crystal	symmetry	case	method	remark	result
α-Al$_2$O$_3$	R-3c	Cl-Mg pair (Cl$_{\mathrm{O}}$–Mg$_{\mathrm{Al}}$), charge state 0	r2SCAN	such values missed their lab check	initial-state O 1s binding-energy shift from the perfect crystal (mean over 2 atoms 2.1 Å from the defect's centre, the lower in value of 2 sorts there) -0.49 eV; initial-state O 1s binding-energy shift from the perfect crystal (one atom 2.1 Å from the defect's centre, the higher in value of 2 sorts there) -0.43 eV; initial-state O 1s binding-energy shift from the perfect crystal (one atom 2.2 Å from the defect's centre) -0.42 eV; initial-state O 1s binding-energy shift from the perfect crystal (one atom 2.8 Å from the defect's centre) 0.06 eV; initial-state O 1s binding-energy shift from the perfect crystal (one atom 3.0 Å from the defect's centre) -0.59 eV; initial-state O 1s binding-energy shift from the perfect crystal (mean over 2 atoms 3.3 Å from the defect's centre) 0.07 eV
monoclinic O$_2$Zr	P2$_1$/c	Nb-Sc pair (Nb$_{\mathrm{Zr}}$–Sc$_{\mathrm{Zr}}$), charge state 0	r2SCAN	such values missed their lab check	initial-state O 1s binding-energy shift from the perfect crystal (one atom 0.6 Å from the defect's centre) 0.60 eV; initial-state O 1s binding-energy shift from the perfect crystal (one atom 2.3 Å from the defect's centre) 0.31 eV; initial-state O 1s binding-energy shift from the perfect crystal (one atom 2.4 Å from the defect's centre) -0.22 eV; initial-state O 1s binding-energy shift from the perfect crystal (one atom 2.5 Å from the defect's centre) 0.42 eV; initial-state O 1s binding-energy shift from the perfect crystal (one atom 2.8 Å from the defect's centre) -0.28 eV; initial-state O 1s binding-energy shift from the perfect crystal (mean over 2 atoms 2.9 Å from the defect's centre) -0.15 eV